First-principles data

Within r²SCAN, amorphous (Ga₂O₃)₀.₃₅₁(ZnO)₀.₆₄₉ (remark: a learned potential made the glass) is found to have a dielectric constant κ (static) of 11.9.

amorphous Ti29Ga21Pb19Te31 oxide was studied in r²SCAN (remark: a learned potential made the glass), where its dielectric constant κ (static) equals 19.3.

Within r²SCAN, amorphous Si₀.₆₇Zr₀.₂₄B₀.₀₉O₁.₅₂₁N₀.₂₉ (remark: a learned potential made the glass) is found to have a dielectric constant κ (static) of 7.64.

amorphous Ge₅₀Si₁₁Te₃₉ was studied in r²SCAN (remark: a learned potential made the glass), where its dielectric constant κ (static) equals 22.8.

Within r²SCAN, amorphous Ge14Se58S28 (remark: a learned potential made the glass) is found to have a dielectric constant κ (static) of 6.59.

amorphous Hf36La31Ti17Al16 oxide was studied in r²SCAN (remark: a learned potential made the glass), where its dielectric constant κ (static) equals 21.7.

amorphous (SnO₂)₀.₇₃₄(Al₂O₃)₀.₁₉₆(Ga₂O₃)₀.₀₇ was studied in r²SCAN (remark: a learned potential made the glass), where its dielectric constant κ (static) equals 11.6.

amorphous B70Mg22Si8 oxide was studied in r²SCAN (remark: a learned potential made the glass), where its dielectric constant κ (static) equals 4.98.

Within r²SCAN, amorphous Ge₂₉Si₂₄Te₃₁Se₁₆ (remark: a learned potential made the glass) is found to have a dielectric constant κ (static) of 17.6.

amorphous Y51Hf38Ta11 oxide was studied in r²SCAN (remark: a learned potential made the glass), where its dielectric constant κ (static) equals 17.9.

amorphous (Al₂O₃)₀.₈₀₂(SiO₂)₀.₁₉₈ was studied in r²SCAN (remark: a learned potential made the glass), where its dielectric constant κ (static) equals 7.27.

amorphous Hf₀.₇₁Al₀.₂₉O₀.₇₄₂N₀.₇₄₂ was studied in r²SCAN (remark: a learned potential made the glass), where its dielectric constant κ (static) equals 21.1.

amorphous Si₀.₇₅Al₀.₁₉B₀.₀₆O₁.₃₁₈N₀.₃₇₂ was studied in r²SCAN (remark: a learned potential made the glass), where its dielectric constant κ (static) equals 5.00.

amorphous Si₄₆N₃₃H₂₁ (2.543 g/cm3) was studied in r²SCAN (remark: a learned potential made the glass), where its dielectric constant κ (static) equals 9.62.

Within r²SCAN, amorphous (Al₂O₃)₀.₆₂₅(HfO₂)₀.₁₆₇(ZrO₂)₀.₁₆₇(La₂O₃)₀.₀₄₂ (remark: a learned potential made the glass) is found to have a dielectric constant κ (static) of 11.6.

amorphous Al₀.₈₈La₀.₀₆Y₀.₀₆O₀.₉₃N₀.₃₈ was studied in r²SCAN (remark: a learned potential made the glass), where its dielectric constant κ (static) equals 10.3.

amorphous Sb₂₃Se₇₇ was studied in r²SCAN (remark: a learned potential made the glass), where its dielectric constant κ (static) equals 19.5.

amorphous Al54Hf32Ta14 oxide was studied in r²SCAN (remark: a learned potential made the glass), where its dielectric constant κ (static) equals 13.0.

amorphous (SiO₂)₀.₅₉₄(La₂O₃)₀.₁₄₃(ZrO₂)₀.₂₆₃ was studied in r²SCAN (remark: a learned potential made the glass), where its dielectric constant κ (static) equals 12.4.

Within r²SCAN, amorphous Si₀.₈₄Ba₀.₀₆Al₀.₀₅B₀.₀₅O₀.₂₇N₁.₀₈ (remark: a learned potential made the glass) is found to have a dielectric constant κ (static) of 8.38.

Within r²SCAN, amorphous Ge₃₇Te₆₃ (remark: a learned potential made the glass) is found to have a dielectric constant κ (static) of 25.9.

amorphous Ga₃₀Ge₈As₁₄Se₄₈ was studied in r²SCAN (remark: a learned potential made the glass), where its dielectric constant κ (static) equals 13.1.

amorphous (HfO₂)₀.₆₁₂(La₂O₃)₀.₁₇₆(TiO₂)₀.₂₁₂ was studied in r²SCAN (remark: a learned potential made the glass), where its dielectric constant κ (static) equals 22.4.

amorphous Ge₃₀Te₄₆Se₂₄ was studied in r²SCAN (remark: a learned potential made the glass), where its dielectric constant κ (static) equals 18.7.